Calculations on the (11-1) surface plane of M'-terbium tantalate with r2SCAN yield a surface energy per unit area of 0.98 J m⁻².

Calculations on the (130) surface plane of Nb4N5 (#87) with r2SCAN yield a surface energy per unit area of 1.40 J m⁻².

Calculations on the (110) surface of Nb3Ir5 (Cmmm) with r2SCAN yield a surface energy per unit area of 2.66 J m⁻².

With r2SCAN, we obtain for the (120) surface plane of ScAlN2 (#26) a surface energy per unit area of 1.79 J m⁻².

Calculations on the (11-22) surface of Nb5CuSn3 (P63/mcm) with r2SCAN+rVV10 yield a surface energy per unit area of 2.09 J m⁻².

Calculations on the (0001) surface plane of Y2Rh3Ge (#166) with r2SCAN yield a surface energy per unit area of 1.74 J m⁻².

With r2SCAN, we obtain for the (111) surface plane of Ti3SbH (#221) a surface energy per unit area of 1.37 J m⁻².

Calculations on the (111) surface plane of Hf2RuOs (#225) with r2SCAN+rVV10 yield a surface energy per unit area of 3.27 J m⁻².

With r2SCAN, we obtain for the (131) surface of Tb3GaO6 (Cmc21) a surface energy per unit area of 1.42 J m⁻².

With r2SCAN, we obtain for the (10-11) surface of Ta4C3 (R3m) a surface energy per unit area of 2.69 J m⁻².

With r2SCAN, we obtain for the (110) surface of HfTiSi4O12 (C2) a surface energy per unit area of 0.92 J m⁻².

With r2SCAN, we obtain for the (110) surface of Zn3BeSe4 (P-43m) a surface energy per unit area of 0.44 J m⁻².

Calculations on the (110) surface plane of HgCd3Te4 (#121) with r2SCAN yield a surface energy per unit area of 0.24 J m⁻².

Calculations on the (021) surface plane of Zr2Ni3Ga5 (#36) (NM calculation) with r2SCAN yield a surface energy per unit area of 1.72 J m⁻².

With r2SCAN, we obtain for the (001) surface plane of HfZr2N4 (#36) (remark: may be polar) a surface energy per unit area of 1.74 J m⁻².

Calculations on the (110) surface of Mg2PN3 (Cmc21) with r2SCAN yield a surface energy per unit area of 1.87 J m⁻².

Calculations on the (10-11) surface plane of WC-type ruthenium monoboride with r2SCAN yield a surface energy per unit area of 3.00 J m⁻².

Calculations on the (010) surface of SrRuO3 (Pnma) with r2SCAN yield a surface energy per unit area of 1.34 J m⁻².

Calculations on the (311) surface of Mn15Ni16Pd (Fm-3m) with r2SCAN yield a surface energy per unit area of 2.30 J m⁻².

Calculations on the (010) surface plane of ScZr2Ni (#63) (NM calculation) with r2SCAN yield a surface energy per unit area of 1.47 J m⁻².

Calculations on the (211) surface plane of PdGe32Si31 (#215) with r2SCAN yield a surface energy per unit area of 1.32 J m⁻².

Calculations on the (131) surface of Sc6TeSe5 (C2/m) with r2SCAN yield a surface energy per unit area of 0.50 J m⁻².

With r2SCAN+rVV10, we obtain for the (130) surface plane of Nb5S4 (#87) a surface energy per unit area of 1.38 J m⁻².

Calculations on the (211) surface plane of SnSi23 (#223) with r2SCAN yield a surface energy per unit area of 1.01 J m⁻².

Calculations on the (010) surface plane of MnGa7(BF4)8 (#1) with r2SCAN (remark: perhaps lowered by a distortion) yield a surface energy per unit area of 0.13 J m⁻².

With r2SCAN+rVV10, we obtain for the (110) surface plane of Ag2SiTe2Se (#36) a surface energy per unit area of 0.32 J m⁻².

Calculations on the (110) surface plane of Nd2CuSn6 (#65) with r2SCAN yield a surface energy per unit area of 0.82 J m⁻².

With r2SCAN, we obtain for the (10-1) surface of Mg2Si5N8 (Cc) (remark: may be polar) a surface energy per unit area of 2.36 J m⁻².

Calculations on the (112) surface plane of RhZn8Si7Sb16 (#82) with r2SCAN yield a surface energy per unit area of 0.63 J m⁻².

With r2SCAN+rVV10, we obtain for the (100) surface plane of Na2AgP (#63) a surface energy per unit area of 0.52 J m⁻².

With r2SCAN, we obtain for the (101) surface plane of Li4MgHg (#11) a surface energy per unit area of 0.65 J m⁻².

Calculations on the (100) surface plane of AgGe32Si31 (#215) with r2SCAN yield a surface energy per unit area of 1.27 J m⁻².